* reduced-density amorphous InGaZnO4 (ρ = 4.75 g cm⁻³), Ga atom (bonded to 4 O; 3.62 Å from the defect) at an O vacancy (charge +2; the missing O was bonded to 3 In and 1 Ga; nearest metals In at 2.0 Å, Ga at 2.2 Å, In at 2.4 Å, In at 2.8 Å and Zn at 3.5 Å): LAK on r²SCAN geometries (remark: such values missed their lab check; a learned potential made the glass; the sign means little, as η is near 1) C_Q(⁷¹Ga) -25.0 MHz
* calcium disilicide (CaSi2) (space group R-3m), interstitial nitrogen atom: DFT-r2SCAN relaxation volume V_rel calculated with a supercell of 192 lattice sites 9.5 Å³, shortest defect–Si distance 1.67 Å, Bader net charge of the nitrogen atom forming the defect -2.10 e
* solution-phase oxidation by HO2⁻ of the Si–Ge linkage in SiF3–GeH3 (a cluster mimicking SiGe, with water as solvent), 3 more waters included explicitly, 1 mol dm⁻³ etchant, oxidation proceeds stepwise: ωB97M-V/SMD//B3LYP-D4 (remark: this method missed its lab check; no saddle was found, so a constrained structure stands in for it) relative Gibbs energy of TS1 (Si-O formation, 25 °C, separated reactants taken as zero) 18.9 kJ/mol
* neutral B atom interacting with a neutral Tc atom in vacuum, lowest-energy electronic solution found, interaction potential in units of the bare nucleus–nucleus Coulomb energy: scalar-relativistic r²SCAN (remark: not checked against measurements; r2SCAN's free Tc atom has a configuration that isn't the lowest in CCSD(T)) screening function Φ(R = 1.3 Å) 0.000857, screening function Φ(R = 1.4 Å) -0.000489, screening function Φ(R = 1.5 Å) -0.00139
* Al3Lu (space group Pm-3m), 0.2 at.% excess Al: RPBE + dilute-defect thermodynamics (remark: the same calculation in r2SCAN missed its lab check on diffusion in compounds; a lower path may exist) sum of effective vacancy formation energy and migration energy for diffusion via Lu vacancies at 300 °C 3.29 eV, Ea = E_f + Em for diffusion mediated by Al antisite-vacancy pairs at 300 °C, effective value 3.02 eV, Q2V,eff at 300 °C (E_f,2V + Em,2V) 3.18 eV, Arrhenius activation energy of diffusion by Lu interstitials at 300 °C, including defect formation and migration 4.74 eV
* non-crystalline In–Ga–Zn oxide with [In]:[Ga]:[Zn] = 3:1:2, O atom (bonded to 1 In, 1 Ga and 2 Zn at 1.85 to 2.54 Å), melt-quench model no. 7, without defects: LAK on r²SCAN geometries (remark: such values missed their lab check; a learned potential made the glass) ¹⁷O quadrupolar coupling constant C_Q 3.41 MHz
* Na_Ta in a-Ru37Ta37N26, average over sites: DFT-r2SCAN (remark: a learned potential made the glass) Bader partial charge of sodium 0.82 e, volume of the Bader basin of Na 7.8 Å³, Na magmom 0.0 μ_B, distance between Na and the closest atom 2.20 Å
* InGaZnO4 (R3m) with W on 25% of the Zn sites (3.1×10²¹ cm⁻³), crystal with Ga and Zn in separate layers, periodic array of neutral dopants, at the undoped r2SCAN lattice, site symmetry m, no spin-orbit coupling: TASK on r²SCAN geometries (remark: not checked against measurements; another form is close in energy, and other methods may prefer it; its carriers are neither clearly free nor bound; the valence band edge is ill-defined) mean energy of the lowest majority-spin W d level in the conduction band (above the valence band edge) 2.68 eV, bottom of the lowest majority-spin W d level in the conduction band (above the valence band edge) 2.09 eV, top of the lowest majority-spin W d level in the conduction band (above the valence band edge) 3.42 eV, electron occupancy of the lowest spin-up (majority) W d level in the conduction band 100 %, share on W of the lowest majority-spin W d level in the conduction band 69 %
* amorphous Ga2O3, O atom (neighbours Ga at 1.88 Å (which has 3 O), Ga at 1.92 Å (5 O), Ga at 1.93 Å (5 O); 2.9 Å from the defect) at an O vacancy (charge +1; the missing O was bonded to 3 Ga; nearest metals Ga at 1.8 Å, Ga at 1.9 Å, Ga at 2.2 Å, Ga at 3.4 Å and Ga at 3.5 Å): HSE06 on r²SCAN geometries (remark: a learned potential made the glass; this form is never the stable one in HSE06) spin-up minus spin-down s-electron count in the atomic PAW sphere 0.007 electrons, spin-up minus spin-down p occupancy of the atom's PAW sphere 0.066 electrons
* Ag_5 on F-terminated TiN(111), F filling every site of the next N layer, before reaction with the surface: RPBE (remark: the same calculation in r2SCAN+rVV10 missed its lab check; a larger cell may hold a lower, longer shape; the program warned about an electronic state; an idealized termination) energy of the heaped or upright form less the flat-lying form 0.02 eV
* gas-phase dissociative ionization e⁻ + ZnCl(iPr-amd) → ZnCl + iPr-amd⁺ (rearranged) + 2 e⁻, iPr-amd: N,N'-diisopropylacetamidinato: PBE0-D3(BJ)//ωB97X-D3(BJ) (remark: not checked against measurements) 0 K thermochemical limit for the reaction 9.26 eV
* surface-bound SiI3CH2CHCH2 on silicon-terminated NiSi2(111): optB88-vdW//rev-vdW-DF2 (remark: the same calculation in rev-vdW-DF2 missed its lab check) surface binding energy of the adsorbate, Eb (negative if bound) -1.41 eV, reaction energy of formation from gaseous CH4, SiH4, HI and H2 -0.71 eV
* bare W(110), reaction HfCp(NMe2)3 → C11H22HfN3* + H* (by C-H scission; HfCp(NMe2)3 = (cyclopentadienyl)tris(dimethylamido)hafnium) at a full inhibitor layer of butanoic acid (bound by nPrCOOH → C4H7O* + O* + ½ H2; 4.0 per nm²), 1.48 nm² cell: optB88-vdW//r²SCAN+rVV10 (remark: not checked against measurements) ΔE‡ relative to the separated reactants -0.24 eV, energy barrier with respect to the adsorbed state 1.09 eV, transition-state destabilization by the inhibitor (positive if raised), inhibited minus uninhibited surface at their respective best sites 2.28 eV
* (10-10) surface of AlN with one NH2 group bonded to each outermost aluminum and one hydrogen atom to each outermost nitrogen, band of the bend of NH bonded to Al and Si (mixed with the Al-N stretch of NH bonded to Al and Si; symmetric Si-C stretch of CH3 bonded to Si; the lower in wavenumber of 2 such; one mode per cell) at the reacting site after the step N-H* + SiMe3(NMe2) → N-SiMe3* + HNMe2, simulation cell of 0.9 nm²: DFT-PBEsol (remark: not checked against measurements; the product may have lower forms; less sure, as it couples to atoms that were held) out-of-plane IR intensity per cell 2.7 km/mol
* Si3H8* → SiH3SiHSiH3* + H* on O-precovered, Si-terminated tetragonal MoSi2(112) (12.1 O/nm²), A = 1.24 nm²: harmonic transition-state theory on rev-vdW-DF2 (remark: this method missed its lab check on clean surfaces' barriers; the surface itself rearranges; the layer has a lower arrangement that the search missed; may include a further rebuilding of the surface) log10 k_fwd (s⁻¹) at 200 °C 0.0, log10 k_fwd (s⁻¹) at 300 °C 2.2, log10 k_fwd (s⁻¹) at 400 °C 3.8, log10 of the reverse reaction rate per site in s⁻¹ at unit coverages and 300 °C 0.6
* wurtzite GaN with Hf on 12.5% of the cation sites and compensating vacancies on 4.17% of the cation sites, stress-free, one quasi-random Ga40Hf6N48 cell, single domain: DFT-PBEsol (remark: not checked against measurements) piezoelectric constant e33 1.30 C/m2, piezoelectric constant e31 -0.37 C/m2, piezoelectric constant e15 -0.25 C/m2, e31,f -0.83 C/m2